1. LiAu2Al (Fm-3m): TM E_form -0.46 eV per atom
2. Co6PdFe (Pmm2): DFT (PBEsol) E_form 0.06 eV per atom
3. Ba2Cu2Cd2O5 (C2/m): r2SCAN meta-GGA E_form -1.56 eV per atom
4. Ti3S4SeTe (P3m1): r2SCAN-L (remark: doubtful: it includes the strain energy of another functional's geometry) E_form -1.31 eV per atom
5. Hf2Ir5Mn (Amm2): BEEF-vdW (remark: doubtful: it includes the strain energy of another functional's geometry) E_form -0.67 eV per atom
6. TaMoNiAl (F-43m): SOGGA E_form -0.13 eV per atom
7. MgSnH6 (R-3): r2SCAN meta-GGA E_form 0.16 eV per atom
8. Y2OS2 (P4/nmm): rVV10 E_form -2.74 eV per atom
9. Y4AlAs5 (I4/m): DFT (PBEsol) E_form -1.21 eV per atom
10. Ti5ZnGa2 (I4/mmm): RPA@r2SCAN E_form -0.29 eV per atom
11. CaPb4S5 (I4/m): TM E_form -0.93 eV per atom
12. YRu3AlBi (P-6m2): RPA@r2SCAN (remark: doubtful: it includes the strain energy of another functional's geometry) E_form -0.10 eV per atom
13. PtSbSe (P2_13): PET-OMAD-S (machine-learned potential) E_form -0.43 eV per atom
14. MoTa2SnSe8 (P2/m): BEEF-vdW (remark: doubtful: it includes the strain energy of another functional's geometry) E_form -0.57 eV per atom
15. Bi2STe2 (Cm): MACE-MPA-0+D3(BJ) (machine-learned potential) E_form -0.24 eV per atom
16. PbRuO3 (P2_1/m): MACE-MPA-0 (machine-learned potential) (remark: doubtful: it relaxed to a cell whose proportions differ from the given one's by over 8%) E_form -1.07 eV per atom
17. In2Ga2N3As (R3m): HSE06 hybrid DFT (remark: doubtful: it includes the strain energy of another functional's geometry) E_form -0.05 eV per atom
18. Y2Pt6Al (C2/m): HSE06 hybrid DFT (remark: doubtful: it includes the strain energy of another functional's geometry) E_form -1.24 eV per atom
19. InGaAl5N7 (R3m): PET-OMAD-S (machine-learned potential) E_form -1.09 eV per atom
20. Ti3PtS8 (R-3m): r2SCAN+D3(BJ) E_form -1.25 eV per atom
21. CaAg2Ga3 (P6/mmm): r2SCAN meta-GGA E_form -0.27 eV per atom
22. Ag2In2Te3S (C2): PET-OMAD-S (machine-learned potential) E_form -0.25 eV per atom
23. CaNi3Si2 (P6/mmm): DFT-LDA (remark: doubtful: it includes the strain energy of another functional's geometry) E_form -0.67 eV per atom
24. Al6N3As2Sb (Cm): DFT (PBEsol) E_form -0.57 eV per atom
25. Sc5BiSiSe3S2 (Cm): optB88-vdW (remark: doubtful: it includes the strain energy of another functional's geometry) E_form -1.46 eV per atom
26. MnCo2Ni (I-4m2): HSE06 hybrid DFT (remark: doubtful: it includes the strain energy of another functional's geometry) E_form 0.03 eV per atom
27. Tl4RuO4 (C2/m): MACE-MPA-0 (machine-learned potential) (remark: doubtful: it relaxed to a cell whose proportions differ from the given one's by over 8%) E_form -0.74 eV per atom
28. Zr2TiMg3 (P4/mmm): HSE06 hybrid DFT E_form 0.17 eV per atom
29. ZrTi3B2 (P1), P1 order with 41% unlike pairs: HSE06 hybrid DFT (remark: doubtful: it includes the strain energy of another functional's geometry) E_form -0.53 eV per atom
30. SrCaIrRh3 (R3m): LAK (remark: doubtful: it includes the strain energy of another functional's geometry) E_form -0.38 eV per atom
31. In4SeS (R-3m): r2SCAN meta-GGA E_form -0.38 eV per atom
32. Sn4Zn4S7Se (P3m1): r2SCAN+rVV10 E_form -0.60 eV per atom